Computed values

Compound & System & Method & Remark & ⁶⁹Ga quadrupolar coupling constant C$_{Q}$ [MHz] & Atomic spin population (Voronoi partitioning) [electrons] \\
\hline
monoclinic gallium(III) oxide & O–In complex (O$_{i}$–In$_{Ga}$), charge -1, spin 1/2, on the Ga site with 6 O at a mean 2.00 Å, about C1 symmetry, nucleus: Ga with 6 O at 1.92 to 2.13 Å, 2.68 Å from the atom with the most spin & PBEsol on HSE06 geometries & this charge is never the stable one & 18.0 & -0.003 \\